Calculated properties

1. BiSbSeTe2 in P21/m, monoclinic, atomically thin sheet, number of layers: 2: r2SCAN+D3(BJ) electron affinity 4.42 eV